compound  system  method  remark  result
bare Mo(110)  inhibitor layer of 1-hexyne (bound by BuCCH → C6H9* + ½ H2), 1.54 nm² cell  rev-vdW-DF2//r²SCAN+rVV10  r2SCAN+rVV10 missed its lab check on layers' densities and losses  reaction energy per added molecule from 0 to 0.7 per nm² -3.68 eV; reaction energy per added molecule from 0.7 to 1.3 per nm² -3.71 eV; reaction energy per added molecule from 1.3 to 2 per nm² -3.62 eV; reaction energy per added molecule from 2 to 2.6 per nm² -3.50 eV; reaction energy per added molecule from 2.6 to 3.3 per nm² -3.31 eV; reaction energy per added molecule from 3.3 to 3.9 per nm² -3.20 eV
gaseous BF3(NH3)  -  PBE0-D3(BJ)  -  central-atom-to-ligand B-F distance 1.369 Å; central-atom-to-ligand B-N distance 1.670 Å; intrinsic atomic orbital charge on the central B 0.90 e; Q<sub>Bader</sub> of the central B 2.45 e
H<sub>2</sub>S on bare TiO<sub>2</sub> anatase (001)  adsorbed as the whole molecule, 0.78 per square nanometre  r²SCAN+rVV10  not checked against measurements; the real surface's reconstruction is left out; at best metastable, as a reacted form is lower in r2SCAN+rVV10; a bond of the surface opens  E<sub>ads</sub> (negative for stable adsorption) -0.85 eV
N dangling bond (backed by three Ga) with added H near the interface of Al2O3 on GaN(0001)  1.2 Å deep in GaN, interface 2, N-face (000-1) GaN/Al<sub>2</sub>O<sub>3</sub>  r2SCAN meta-GGA  one site in one model; a lower structure may be missing; not checked against measurements  binding energy (positive if bound) relative to interstitial H 5.1 Å into the GaN (Fermi level at the VBM of GaN) 2.23 eV; binding energy (positive if bound) relative to interstitial H 5.1 Å into the GaN (Fermi level at mid-gap of GaN) 2.98 eV; binding energy (positive if bound) relative to interstitial H 5.1 Å into the GaN (Fermi level at the CBM of GaN) 2.75 eV